Calculated properties

crystal; system; theory; remark; kinetic energy of the substrate at t = 1.2 fs [eV]; kinetic energy of the substrate at t = 9.2 fs [eV]; kinetic energy of the substrate at t = 17.3 fs [eV]; kinetic energy of the substrate at t = 25.4 fs [eV]; kinetic energy of the substrate at t = 34.1 fs [eV]; kinetic energy of the substrate at t = 37 fs [eV]
bromine-terminated silicon (100) in the 2×1 reconstruction (one Br at each end of every dimer); one impact of a neutral 25 eV Br atom, normal incidence, b(Br) = 0.93 Å and b(Si) = 0.70 Å, with Br 2.1 Å above the top and Si at it, Ts = 0 K, depth counted from the highest atom of the host, positive below; r²SCAN molecular dynamics; one trajectory, not a mean; 0.00; 0.00; 0.00; 0.02; 1.14; 3.26